Compound	Symmetry	Case	Functional	Remark	Result	lab value
Sr2Ge3	Cmcm	-	r2SCAN	elastically unstable	elastic modulus c44 -6.4 GPa; elastic modulus c55 38.5 GPa; elastic modulus c66 19.0 GPa	-
Sr2Mn2OSe2F2	I4/mmm	-	r2SCAN	-	mean net atomic charge of Sr from Bader analysis 1.64 e; mean net atomic charge of Mn from Bader analysis 1.26 e; mean net atomic charge of O from Bader analysis -1.41 e; mean net atomic charge of Se from Bader analysis -1.33 e; mean net atomic charge of F from Bader analysis -0.87 e	-
Mg4IrGa	I4/mcm	-	r2SCAN	-	reflectivity (450 nm) 50 %; reflectivity (550 nm) 67 %; reflectivity (633 nm) 69 %; reflectivity (650 nm) 68 %	-
orthorhombic perovskite LaMnO3	-	-	r²SCAN+U	-	theoretical density 6.62 g/cm³	density 6.84 g/cm³
C3H8CaNO7P	P21	-	r²SCAN+rVV10	-	Vzz(Ca) 1.27 ×10²¹ V/m²; EFG asymmetry parameter η at the Ca site 0.74; magnitude of e²qQ/h at the Ca site 1.25 MHz; highest zero-field quadrupole resonance frequency of the Ca nuclei 0.252 MHz; Vzz(P) 5.28 ×10²¹ V/m²; EFG asymmetry parameter η at the P site 0.15	-
Ba3Nb2S7	I4/mmm	-	r²SCAN+rVV10	-	imaginary part of the interband dielectric function at 0.5 eV 0.82; imaginary part of the interband dielectric function at 0.75 eV 5.1; imaginary part of the interband dielectric function at 1 eV 15; imaginary part of the interband dielectric function at 1.25 eV 3.3; imaginary part of the interband dielectric function at 1.5 eV 0.53; imaginary part of the interband dielectric function at 2 eV 2.7	-
ZrAu4Ga2	R-3m	-	r2SCAN	-	density of states at the Fermi energy 0.49 per eV per atom	-
SrCuAg	I-4m2	-	r2SCAN	-	real part of the dielectric function at 633 nm -8.7; imaginary dielectric function ε2(633 nm) 14	-
RuIr3Cu2B3	Amm2	-	r2SCAN	-	elastic modulus c44 98.2 GPa; elastic modulus c55 113 GPa; elastic modulus c66 117 GPa	-
La2Rh2In3	C2/m	-	r2SCAN	-	average volume of lanthanum atoms by Bader partitioning 23.4 Å3; average volume of rhodium atoms by Bader partitioning 23.5 Å3; average volume of indium atoms by Bader partitioning 23.5 Å3	-
Y3Pd4In2	C2/m	-	r2SCAN	metallic, and in good metals electrons carry most of the heat	B/G ratio 3.08; longitudinal speed of sound 4.00 km/s; shear sound velocity 1.91 km/s; Debye velocity 2.14 km/s; θ_Debye 229 K; κph,min 0.56 W m-1 K-1	-
RbSeS4	P-1	-	HSE06	-	calculated VBM–CBM gap 1.8 eV	-
YPt4Ag	F-43m	-	r2SCAN	-	bare conduction-electron plasma energy Ep 5.07 eV; plasmonic quality factor −ε1/ε2 at 633 nm 0.12; solar absorptivity of the opaque material 37 %; visible light transmission (VLT) through a 10 nm film 22 %; interband ε2 averaged over 800–2500 nm 38	-
Ta2CSb2	R-3m	121Sb nuclear gamma resonance (NGR) spectrum	r²SCAN+rVV10	-	Sb isomer shift relative to InSb -2.63 mm/s; quadrupolar coupling constant at the Sb nucleus 14.49 mm/s; Vzz(Sb) -33.1 ×10²¹ V/m²; EFG asymmetry parameter η at the Sb site 0.00	-
KPF6	R-3	-	r2SCAN	-	Vzz(F) 19.2 ×10²¹ V/m²; EFG asymmetry parameter η at the F site 0.08	-
YCuSnTe3	Cmcm	119Sn nuclear gamma resonance (NGR) spectrum	r²SCAN+rVV10	-	Sn Mössbauer isomer shift with respect to CaSnO3 or SnO2 3.74 mm/s; Sn Mössbauer ΔEQ 0.41 mm/s; Vzz(Sn) -4.77 ×10²¹ V/m²; EFG asymmetry parameter η at the Sn site 0.49	-